PdSiS3 in C2/m
functional: r²SCAN+rVV10
bulk modulus: 28 GPa

Sc₈BiS₄ in I4/m
functional: r²SCAN+rVV10
bulk modulus: 84 GPa

Sc₃PN in Pnma
functional: r2SCAN meta-GGA
bulk modulus: 127 GPa

InSbTe4 in C2/m
functional: r²SCAN+rVV10
bulk modulus: 46 GPa